Formula	Symmetry	Functional	Remark	Result
BaP2S6	C2/c	r2SCAN+rVV10	elastically unstable	density 2.80 g/cm³
HfZrPd2Cu2In2	P-4m2	r²SCAN	-	electrons per atom (filled shells, Cu 3d) 9.7; band centre from the Fermi level (filled shells, Cu 3d) -3.26 eV; electrons per atom (filled shells, In 5s) 1.1; band centre from the Fermi level (filled shells, In 5s) -6.52 eV; electrons per atom (filled shells, In 5p) 2.6; band centre from the Fermi level (filled shells, In 5p) -3.05 eV
BaSrIr2N2	P-4m2	r²SCAN	-	resistivity times mean free path along worst axis 77.6 ×10⁻¹⁶ Ω m²
Ag2SbBr6	Pnnm	r2SCAN+rVV10	-	volume 28.7 Å³ per atom